compound  space group  method  result
NaEuBO3  C2/m  DFT-r2SCAN  quadrupole coupling size (B) 2.56 MHz; highest NQR line (B) 1.28 MHz
RbLiCeCl₆  P3̄1c  r2SCAN+rVV10  quadrupole coupling size (Li) 0.015 MHz; highest NQR line (Li) 0.007 MHz; field gradient Vzz (Ce) 0.43 ×10²¹ V/m²; field gradient's asymmetry (Ce) 0.00; field gradient Vzz (Cl) 3.40 ×10²¹ V/m²; field gradient's asymmetry (Cl) 0.58
C₆H₅Cl₃KNO₅Ru  P1̄  r2SCAN+rVV10  quadrupole coupling size (Ru) 36.7 MHz; highest NQR line (Ru) 10.8 MHz; field gradient Vzz (N) -2.70 ×10²¹ V/m²; field gradient's asymmetry (N) 0.16; quadrupole coupling size (N) 1.34 MHz; highest NQR line (N) 1.06 MHz
CaMgP  I4/mmm  DFT-r2SCAN  quadrupole coupling size (Mg) 4.73 MHz; highest NQR line (Mg) 1.41 MHz; field gradient Vzz (P) 0.70 ×10²¹ V/m²; field gradient's asymmetry (P) 0.00